Computed values

* InCuZr in #186, same cell size and shape as ZrAuIn: vdW-DF3-opt2 calculated band gap 0.00 eV
* GaAg2BSe4 in #82: HSE06 calculated band gap 1.94 eV